Compound  Symmetry  Theory  Heat of formation [eV/atom]
NbCoGe  P4/nmm  MACE-MPA-0 (machine-learned potential)  -0.41